Calculated properties

rev-vdW-DF2 gives In at the Hf position (next to 2 S, 2 Se and 2 Te) in ordered HfSSe$_{0.5}$Te$_{0.5}$ (Pm) (1 of 8 replaced) a substitution energy E$_{sub}$ of 3.3 eV.